Simulation summary

| Formula | Case | Method | Remark | Result |
|---|---|---|---|---|
| the reaction RuO(dmpd)* → RuO* + dmpd* on Ru(10-15) | dmpd: 2,4-dimethylpentadienyl | harmonic transition-state theory on r²SCAN+rVV10//rev-vdW-DF2 | the same calculation in rev-vdW-DF2 missed its lab check on barriers | log10 of the forward rate constant in s⁻¹ at 200 °C 10.3; log10 of the forward rate constant in s⁻¹ at 300 °C 10.8; log10 of the forward rate constant in s⁻¹ at 400 °C 11.1; log10 kb (s⁻¹ per site, unit coverages) at 300 °C 2.9 |
| reaction Mo(C6H6)(CO)3* + O* → Mo(cyclo[CCHCHCHCHCH])(CO)3* + OH* on Mo(110) | - | harmonic transition-state theory on r²SCAN+rVV10//rev-vdW-DF2 | the same calculation in rev-vdW-DF2 missed its lab check on barriers | log10 of the forward rate constant in site⁻¹ s⁻¹ at 200 °C and unit coverages -10.7; log10 of the forward rate constant in site⁻¹ s⁻¹ at 300 °C and unit coverages -6.3; log10 of the forward rate constant in site⁻¹ s⁻¹ at 400 °C and unit coverages -3.2; log10 kb (s⁻¹ per site, unit coverages) at 300 °C -0.5 |